- Cu(111) (clean), gain peak (mostly the C-O stretch of CO bonded to Mo; the 2nd highest in wavenumber of 3 such) in the infrared difference spectrum (after less before, reacting groups only, field normal to the surface, 20 cm-1 line width) of the step Mo(CO)6 → Mo(CO)5* + CO*, supercell cross-section 0.9 nm²: r²SCAN+rVV10 (remark: not checked against measurements; the product may have lower forms) increase in infrared intensity per cell (equivalent single line of the same height) 4.3 km/mol
- α-cristobalite SiO2(101) with a single-silanol density of 4.9 nm⁻², gain peak (mostly the Si-O stretch of O bonded to Hf and Si) in the infrared difference spectrum (after less before, reacting groups only, field normal to the surface, 20 cm-1 line width) of the step Hf-O-H* + Zr(NMe2)4 → Hf-O-Zr(NMe2)3* + HNMe2 (earlier: HfCl4 binds at O-H and loses Cl as HCl, then H2O replaces the grafted group's Cl with OH, releasing HCl (three times)), supercell cross-section 1.6 nm²: r²SCAN+rVV10 (remark: not checked against measurements; the product may have lower forms) increase in infrared intensity per cell (equivalent single line of the same height) 25 km/mol
- Ru(0001) (clean), gain peak (mostly the rock of CH3 bonded to C) in the infrared difference spectrum (after less before, reacting groups only, field normal to the surface, 20 cm-1 line width) of the step SiH3(NiPr2) → SiH3* + NiPr2*, supercell cross-section 1.0 nm²: r²SCAN+rVV10 (remark: not checked against measurements; the product may have lower forms) increase in infrared intensity per cell (equivalent single line of the same height) 3.1 km/mol
- Al(111) (clean), gain peak (mostly the antisymmetric C-H stretch of CH3 bonded to N) in the infrared difference spectrum (after less before, reacting groups only, field normal to the surface, 20 cm-1 line width) of the step SiMe3(NMe2) → SiMe3* + NMe2*, supercell cross-section 1.1 nm²: r²SCAN+rVV10 (remark: not checked against measurements; the product may have lower forms) increase in infrared intensity per cell (equivalent single line of the same height) 13 km/mol
- H-passivated Si0.5Ge0.5(100)-2×1 surface with one H atom per dimer atom, gain peak (mostly the C-H stretch of CH2 bonded to C and N) in the infrared difference spectrum (after less before, reacting groups only, field normal to the surface, 20 cm-1 line width) of the step Si-H* + Hf(NEtMe)4 → Si-Hf(NEtMe)3* + HNEtMe, supercell cross-section 1.2 nm²: r²SCAN+rVV10 (remark: not checked against measurements; one random arrangement of the alloy; the product may have lower forms) increase in infrared intensity per cell (equivalent single line of the same height) 92 km/mol
- Ge(100)-(2×1)-H phase with all dimers doubly occupied as H–Ge–Ge–H, gain peak (mostly the antisymmetric deformation of CH3 bonded to C) in the infrared difference spectrum (after less before, reacting groups only, field normal to the surface, 20 cm-1 line width) of the step Ge-H* + Hf(NEtMe)4 → Ge-NEtMe* + HfH(NEtMe)3, supercell cross-section 1.3 nm²: r²SCAN+rVV10 (remark: not checked against measurements; the product may have lower forms) increase in infrared intensity per cell (equivalent single line of the same height) 3.9 km/mol
- β-Si3N4(10-10) with NH2 and NH coverages of 4.5 and 4.5 nm⁻², gain peak (mostly the N-H stretch of NH bonded to two Si; the lower in wavenumber of 2 such) in the infrared difference spectrum (after less before, reacting groups only, field normal to the surface, 20 cm-1 line width) of the step N-H* + Hf(NMe2)4 → N-Hf(NMe2)3* + HNMe2, supercell cross-section 1.3 nm²: r²SCAN+rVV10 (remark: not checked against measurements; the product may have lower forms) increase in infrared intensity per cell (equivalent single line of the same height) 15 km/mol
- Rh(111) (clean), gain peak (mostly the symmetric C-H stretch of CH3 bonded to In) in the infrared difference spectrum (after less before, reacting groups only, field normal to the surface, 20 cm-1 line width) of the step InMe3 → InMe2* + Me*, supercell cross-section 1.0 nm²: r²SCAN+rVV10 (remark: not checked against measurements; the product may have lower forms) increase in infrared intensity per cell (equivalent single line of the same height) 8.8 km/mol
- Si(100)-(2×1), with one H on each dimer atom, gain peak (mostly the Si-H stretch of SiH bonded to three Si; the 3rd highest in wavenumber of 3 such) in the infrared difference spectrum (after less before, reacting groups only, field normal to the surface, 20 cm-1 line width) of the step Si-H* + Ir(acac)3 → Si-Ir(acac)2* + Hacac, 1.2 nm² cell: r²SCAN+rVV10 (remark: not checked against measurements; the product may have lower forms) increase in infrared intensity per cell (equivalent single line of the same height) 12 km/mol
- bare TiN(100), gain peak (mostly the antisymmetric C-H stretch of CH3 bonded to Si) in the infrared difference spectrum (after less before, reacting groups only, field normal to the surface, 20 cm-1 line width) of the step SiMe3Cl → SiMe3* + Cl*, supercell cross-section 1.2 nm²: r²SCAN+rVV10 (remark: not checked against measurements; the product may have lower forms) increase in infrared intensity per cell (equivalent single line of the same height) 6.2 km/mol
- hydroxylated MgO(111) surface (13.1 bridging OH/nm²), gain peak (mostly the symmetric C-H stretch of CH3 bonded to N) in the infrared difference spectrum (after less before, reacting groups only, field normal to the surface, 20 cm-1 line width) of the step O-H* + Hf(NMe2)4 → O-Hf(NMe2)3* + HNMe2, supercell cross-section 0.9 nm²: r²SCAN+rVV10 (remark: not checked against measurements; the product may have lower forms) increase in infrared intensity per cell (equivalent single line of the same height) 44 km/mol
- Ir(111) (clean), gain peak (mostly the C-O stretch of CO bonded to three Ir) in the infrared difference spectrum (after less before, reacting groups only, field normal to the surface, 20 cm-1 line width) of the step CoCp(CO)2 → Co(C5H5)(CO)* + CO*, supercell cross-section 1.0 nm²: r²SCAN+rVV10 (remark: not checked against measurements; the product may have lower forms) increase in infrared intensity per cell (equivalent single line of the same height) 43 km/mol
- Mo(110) (clean), gain peak (mostly the umbrella of CH3 bonded to C; the highest in wavenumber of 3 such) in the infrared difference spectrum (after less before, reacting groups only, field normal to the surface, 20 cm-1 line width) of the step ZnEt2 → ZnEt* + Et*, supercell cross-section 1.1 nm²: r²SCAN+rVV10 (remark: not checked against measurements; the product may have lower forms) increase in infrared intensity per cell (equivalent single line of the same height) 2.3 km/mol
- InGaZnO4 (amorphous, surface OH: 6.9 nm⁻²), gain peak (mostly the bend of OH bonded to Ga) in the infrared difference spectrum (after less before, reacting groups only, field normal to the surface, 20 cm-1 line width) of the step O-SnMe3* + H2O → O-SnMe2(OH)* + CH4 (earlier: SnMe4 binds at O-H and loses Me as CH4), supercell cross-section 1.2 nm²: r²SCAN+rVV10 (remark: not checked against measurements; one small patch, and a learned potential made the glass; the product may have lower forms) increase in infrared intensity per cell (equivalent single line of the same height) 10 km/mol
- AlN(10-10), with one OH on each top Al and one H on each top N, gain peak (mostly the O-H stretch of OH bonded to Al) in the infrared difference spectrum (after less before, reacting groups only, field normal to the surface, 20 cm-1 line width) of the step O-H* + MoO2Cl2 → O-MoO2Cl* + HCl, 0.9 nm² cell: r²SCAN+rVV10 (remark: not checked against measurements; the product may have lower forms) increase in infrared intensity per cell (equivalent single line of the same height) 19 km/mol